Simulation summary

Q: What does DFT-PBEsol give for the (001) face of tetragonal Ti2Si (space group I4/mcm)?
A: The specific surface energy is 2.49 J/m2.